Computed values

Formula  Symmetry  Theory  Result
tetragonal Hf2MoCo  No. 123  r2SCAN  field gradient Vzz (Hf) 4.85 ×10²¹ V/m²; field gradient's asymmetry (Hf) 0.00; quadrupole coupling size (Hf) 395 MHz; highest NQR line (Hf) 84.6 MHz; field gradient Vzz (Mo) 5.83 ×10²¹ V/m²; field gradient's asymmetry (Mo) 0.00
trigonal LaCuZnP2  No. 156  r2SCAN  field gradient Vzz (La) -0.32 ×10²¹ V/m²; field gradient's asymmetry (La) 0.00; quadrupole coupling size (La) 1.60 MHz; highest NQR line (La) 0.343 MHz; field gradient Vzz (Cu) 2.38 ×10²¹ V/m²; field gradient's asymmetry (Cu) 0.00
rhombohedral Cs5AgBi2  No. 166  r²SCAN+rVV10  field gradient Vzz (Ag) -19.3 ×10²¹ V/m²; field gradient's asymmetry (Ag) 0.00; field gradient Vzz (Bi) 20.6 ×10²¹ V/m²; field gradient's asymmetry (Bi) 0.00; quadrupole coupling size (Bi) 210 MHz; highest NQR line (Bi) 35.0 MHz
rhombohedral Sc4Cu3In  No. 166  r2SCAN  field gradient Vzz (In) -2.52 ×10²¹ V/m²; field gradient's asymmetry (In) 0.00; quadrupole coupling size (In) 47.0 MHz; highest NQR line (In) 7.83 MHz
rhombohedral Tl2ScInO6  No. 146  r2SCAN  field gradient Vzz (Sc) 0.85 ×10²¹ V/m²; field gradient's asymmetry (Sc) 0.00; quadrupole coupling size (Sc) 4.50 MHz; highest NQR line (Sc) 0.964 MHz; field gradient Vzz (In) 2.03 ×10²¹ V/m²; field gradient's asymmetry (In) 0.00
monoclinic K2YbHgF6  No. 5  r2SCAN  field gradient Vzz (K) 1.65 ×10²¹ V/m²; field gradient's asymmetry (K) 0.85; quadrupole coupling size (K) 2.41 MHz; highest NQR line (K) 1.34 MHz
monoclinic HoYNBr3  No. 12  r²SCAN+rVV10  field gradient Vzz (Y) -9.25 ×10²¹ V/m²; field gradient's asymmetry (Y) 0.88; field gradient Vzz (N) 1.93 ×10²¹ V/m²; field gradient's asymmetry (N) 0.29; quadrupole coupling size (N) 0.956 MHz; highest NQR line (N) 0.787 MHz
monoclinic Na2CeSnI8  No. 10  r²SCAN+rVV10  field gradient Vzz (Na) 0.58 ×10²¹ V/m²; field gradient's asymmetry (Na) 0.08; quadrupole coupling size (Na) 1.46 MHz; highest NQR line (Na) 0.730 MHz; field gradient Vzz (Sn) -6.90 ×10²¹ V/m²; field gradient's asymmetry (Sn) 0.04
monoclinic Ba6BiSb2Br3  No. 12  r²SCAN+rVV10  field gradient Vzz (Bi) 14.2 ×10²¹ V/m²; field gradient's asymmetry (Bi) 0.02; quadrupole coupling size (Bi) 145 MHz; highest NQR line (Bi) 24.1 MHz; field gradient Vzz (Sb) 6.04 ×10²¹ V/m²; field gradient's asymmetry (Sb) 0.02
cubic K2CaMgH6  No. 225  r2SCAN  field gradient Vzz (K) 0.00 ×10²¹ V/m²; field gradient Vzz (Ca) 0.00 ×10²¹ V/m²; field gradient Vzz (Mg) 0.00 ×10²¹ V/m²; field gradient Vzz (H) 0.51 ×10²¹ V/m²; field gradient's asymmetry (H) 0.00; quadrupole coupling size (H) 0.035 MHz
triclinic W2NCl8  No. 2  r²SCAN+U+rVV10  field gradient Vzz (W) -14.9 ×10²¹ V/m²; field gradient's asymmetry (W) 0.30; field gradient Vzz (N) 3.61 ×10²¹ V/m²; field gradient's asymmetry (N) 0.99; quadrupole coupling size (N) 1.78 MHz; highest NQR line (N) 1.78 MHz
tetragonal BaCa5  No. 123  r2SCAN  field gradient Vzz (Ba) -7.21 ×10²¹ V/m²; field gradient's asymmetry (Ba) 0.00; quadrupole coupling size (Ba) 41.1 MHz; highest NQR line (Ba) 20.6 MHz